Calculated properties

1. low-density a-InGaZnO$_{4}$ (ρ = 5.53 g/cm³), Ga atom (bonded to 5 O; 3.53 Å from the defect) at interstitial H (charge +1; as a hydroxyl; nearest metals Zn at 2.5 Å, Zn at 2.5 Å, In at 2.8 Å, Zn at 3.4 Å and In at 3.5 Å): LAK on r2SCAN geometries (remark: such values missed their lab check; a learned potential made the glass) quadrupole coupling C_Q of ⁷¹Ga -13.8 MHz